Computed values

Crystal & Space group & Case & Method & Remark & Result \\
\hline
GeSCl2 & Pnna & - & HSE06 & - & calculated Eg (direct) 4.29 eV; calculated fundamental gap including spin–orbit effects 4.20 eV \\
AgCrTiS4 & Cm, no. 8 & - & r2SCAN & - & average Bader charge of Ag 0.55 e; average Bader charge of Cr 1.39 e; average Bader charge of Ti 1.86 e; average Bader charge of S -0.95 e \\
CaZr4(PO4)6 & R-3 & - & r2SCAN & - & average atomic basin volume of calcium from Bader analysis 13.9 Å3; average atomic basin volume of zirconium from Bader analysis 10.1 Å3; average atomic basin volume of phosphorus from Bader analysis 2.8 Å3; average atomic basin volume of oxygen from Bader analysis 17.1 Å3 \\
KCu7S4 & P1, no. 1 & - & r2SCAN shifted to the HSE06 gap & - & 589 nm refractive index along an indicatrix axis inclined at 39° to a 3.20; index of refraction at 26° to the b-axis for a wavelength of 589 nm 3.22; n at 589 nm along the indicatrix axis 39° from the crystallographic c axis 3.36 \\
AgH3C5O3S & P-1, no. 2 & - & r2SCAN & - & per-atom electron population of the occupied Ag(4d) states 9.8; occupied Ag 4d band centre relative to the VBM -1.76 eV; per-atom electron population of the occupied H(1s) states 0.7; occupied H 1s band centre relative to the VBM -6.09 eV; per-atom electron population of the occupied C(2p) states 2.9; occupied C 2p band centre relative to the VBM -5.10 eV \\
NaHCl2 & R-3m, no. 166 & - & r2SCAN with spin–orbit coupling & - & spin splitting of the valence band 0.00 meV; spin-splitting coefficient αVB 0.00 eV Å; conduction-band spin splitting 0.00 meV; spin-splitting coefficient αCB 0.00 eV Å \\
Ni3Ti-type TiPd3 & - & - & r2SCAN & - & ρλ product along the least favorable axis 45.1 ×10⁻¹⁶ Ω m² \\
YP5O14 & Pnma & - & r2SCAN with spin–orbit coupling & - & spin splitting of the valence band 0.00 meV; spin-splitting coefficient αVB 0.00 eV Å; conduction-band spin splitting 0.00 meV; spin-splitting coefficient αCB 0.00 eV Å \\
Hf2GaAl & P2_1/m, no. 11 & - & r2SCAN & metallic, and in good metals electrons carry most of the heat & Pugh's ductility index (B/G) 1.68; P-wave velocity VP 4.74 km/s; shear wave velocity 2.73 km/s; mean sound speed 3.03 km/s; TD 341 K; glass limit of κ_lat 0.81 W m-1 K-1 \\
Lu3NbO7 & P-1 & - & r2SCAN & - & pressure derivative of the band gap -12.8 meV/GPa; calculated band gap volume deformation potential 2.13 eV; calculated logarithmic volume derivative of the minimum direct bandgap 2.01 eV; bulk modulus 166 GPa \\
MgIrCuSn & F-43m, no. 216 & 119Sn Mössbauer spectroscopy & r2SCAN & - & Sn Mössbauer isomer shift with respect to CaSnO3 or SnO2 1.21 mm/s; tin quadrupole splitting Δ 0.00 mm/s \\
AgCuF6 & P312, no. 149 & - & r2SCAN shifted to the HSE06 gap & - & calculated offset of the absorption onset above the band gap 0.69 eV; direct absorption edge (α = 10 μm⁻¹) 3.13 eV; direct contribution to the absorption coefficient at 589 nm 0.00 per μm; ideal solar cell efficiency η (thickness L = 0.5 μm, direct absorption) 3.7 % \\
C12H10CuN2O8 & P-1, no. 2 & - & r2SCAN+rVV10 & - & me* (DOS) 22 m₀; CB effective density of states at 300 K 2.5e+21 cm⁻³; splitting between the lowest CB and the next like-spin CB 0.59 eV; hole effective mass 5.8 m₀; valence-band density-of-states effective mass 5.2 m₀; effective DOS Nv (T = 300 K) 2.9e+20 cm⁻³ \\
Ge7Si25 & P1 & - & r2SCAN & - & per-atom electron population of the occupied Ge(4s) states 1.3; occupied Ge 4s band centre relative to the VBM -9.32 eV; per-atom electron population of the occupied Ge(4p) states 2.8; occupied Ge 4p band centre relative to the VBM -3.60 eV; per-atom electron population of the occupied Si(3p) states 2.8; occupied Si 3p band centre relative to the VBM -3.79 eV \\
CsPdRu2O8 & C2/m & 99Ru Mössbauer spectrum & r2SCAN & - & Ru Mössbauer shift δ (w.r.t. Ru metal) 0.46 mm/s; ruthenium nuclear quadrupole coupling e²Qq 0.44 mm/s; principal component of the electric field gradient at the ruthenium site 5.66 ×10²¹ V/m²; quadrupole asymmetry parameter for ruthenium 0.65 \\
Sr2Rh2Sn & C2/c, no. 15 & - & r2SCAN & - & formation energy -0.57 eV atom⁻¹ \\
Y8P3Te4Se & R-3m, no. 166 & - & r2SCAN+rVV10 & - & CIE 1976 lightness 57; color coordinate a* 0.00; colour coordinate b* 0.00; CIELAB chroma 0.00 \\
Ti6Co5Cu & Immm & - & r2SCAN & - & ωp 3.85 eV; Fermi-surface rms average of vF 3.47 ×10⁵ m/s; electrical resistivity times electron MFP 12.6 ×10⁻¹⁶ Ω m²; smallest intraband plasma frequency 3.76 eV; ωp,max 3.98 eV; ρλ along the most favorable axis 11.7 ×10⁻¹⁶ Ω m² \\
SrTe2 & C2/c, no. 15 & - & r2SCAN+rVV10 & - & calculated band gap 0.35 eV \\
Tl2Mn2VSe4 & C2/m, no. 12 & - & HSE06 & - & calculated Eg (direct) 2.22 eV; calculated fundamental gap including spin–orbit effects 1.54 eV \\
LaCuGa6 & P4/mmm & - & r2SCAN & - & N_5d(EF) of La in states/(eV·La atom) 0.22; N_4f(EF) of La in states/(eV·La atom) 0.13; N_3d(EF) of Cu in states/(eV·Cu atom) 0.033; N_4s(EF) of Ga in states/(eV·Ga atom) 0.043; N_4p(EF) of Ga in states/(eV·Ga atom) 0.13 \\
MgMnSb & Pnma, no. 62 & - & HSE06 & - & calculated band gap 0.00 eV \\
Sc2CuSb & Amm2, no. 38 & - & r2SCAN & - & formation energy -0.64 eV atom⁻¹ \\
Li3Cr2O5 & P-1, no. 2 & - & r2SCAN+U & - & nearest-neighbour Cr–O distance 1.85 Å; nearest-neighbour Li–O distance 2.03 Å \\